First-principles data

Q: What does PBEsol ΔSCF on r²SCAN geometries give for interstitial Al in alpha-Al2O3 (space group R-3c) (charge -1, atom: Al with 3 O at 1.90 to 1.92 Å and 2 Al at 2.23 to 2.30 Å, part of the defect) (remark: such values missed their lab check, which had only other elements)?
A: The Al 2p core-level shift relative to the perfect crystal is -4.06 eV.

Task: estimate the r²SCAN ΔSCF on HSE06 geometries result for an Al atom (bonded to 3 O at 1.71 to 2.20 Å and 1 N at 1.90 Å; 2.5 Å from the defect's centre; 1.0 Å into the amorphous Al2O3 from the interface at the N face (000-1) of Al0.25Ga0.75N) at an O vacancy (charge +2; 1.1 Å into the amorphous Al2O3 from the interface at the N face (000-1) of Al0.25Ga0.75N) in a stack of Al2O3 on (0001)-oriented Al0.25Ga0.75N (remark: atoms' shifts narrowly missed their lab check; one small model of the interface; the glass has partly ordered; includes a wider rearrangement of the stack; the frozen core made Al's shifts 12% off in test molecules; not converged with the cell's size).
Answer: Al 2p binding energy shift with respect to the same atom without the defect 1.50 eV

Task: estimate the PBEsol ΔSCF on HSE06 geometries result for an Al atom (bonded to 5 O at 1.78 to 1.95 Å; 1.9 Å into the amorphous Al2O3 from the interface) in a stack of all-amorphous Al2O3-on-InGaZnO4 stack (remark: atoms' shifts narrowly missed their lab check; one small model of the interface; the frozen core made Al's shifts 12% off in test molecules).
Answer: Al 2p binding energy shift relative to the average inside the amorphous Al2O3 -0.29 eV, ΔEB(Al 2p, initial state) relative to the amorphous Al2O3 interior mean -0.25 eV and Al 2p final-state shift vs. the mean BE inside the a-Al2O3 layer -0.04 eV

Task: estimate the PBEsol ΔSCF on HSE06 geometries result for an Al atom (bonded to 3 O at 1.72 to 1.77 Å and 1 F at 1.84 Å; bonded to the added F; 0.4 Å into the amorphous InGaZn4O7 from the interface) at an O vacancy with added 2 F (charge 0; 0.9 Å into the amorphous Al2O3 from the interface) in a stack of all-amorphous Al2O3-on-InGaZn4O7 stack (remark: atoms' shifts narrowly missed their lab check; one small model of the interface; the frozen core made Al's shifts 12% off in test molecules; includes this model's interface dipole).
Answer: Al 2p core-level shift with respect to the mean binding energy in the interior of a-Al2O3 without the defect 0.53 eV, initial-state term of the Al 2p XPS chemical shift, measured from the mean peak position within the amorphous Al2O3 layer of the model without the defect 0.71 eV and ΔBE(Al 2p), final-state component, w.r.t. avg. BE inside defect-free a-Al2O3 -0.18 eV